Q: What does DFT-HSE06 give for RuNiCu2Al4 (Pmmm)?
A: The D(E) averaged from about 0.2 eV below to about 0.2 eV above EF is 0.240 states/eV per atom.

Task: estimate the rVV10 result for In2SrI4 (C2/m) (-2.4% biaxial strain in the (010) plane, other dimensions held).
Answer: softest optical mode frequency at q = 0 (negative if unstable) 26.03 cm^-1

Task: estimate the DFT-PBEsol result for Ta5NbIr2Ni4 (I4/mmm).
Answer: K0 242 GPa

Task: estimate the LAK result for In2Pd (Fm-3m).
Answer: enthalpy of formation -0.42 eV per atom

Task: estimate the DFT (LDA) result for CdPb2O2I2 (C2/m) (remark: doubtful).
Answer: electron band mass 0.39 m_0

Q: What does MACE-MPA-0 (machine-learned potential) give for TiTaWRu (P4mm)?
A: The polycrystalline shear modulus in the Voigt-Reuss-Hill approximation is 104.2 GPa, the VRH Young's modulus is 272.0 GPa, the C11 is 400.8 GPa, the C12 is 145.7 GPa, the C13 is 140.8 GPa and the C33 is 440.3 GPa.

Task: estimate the DFT-r2SCAN result for La2Zn3Cd (P-6m2).
Answer: cell volume per atom 23.9 Å^3/atom

Task: estimate the SevenNet-l3i5 (machine-learned potential) result for B4NAs2Bi (I-4).
Answer: polycrystalline shear modulus in the Voigt-Reuss-Hill approximation 65.73 GPa, VRH Young's modulus 168.7 GPa, C11 182.2 GPa, C12 87.24 GPa, C13 108.2 GPa and C33 206.0 GPa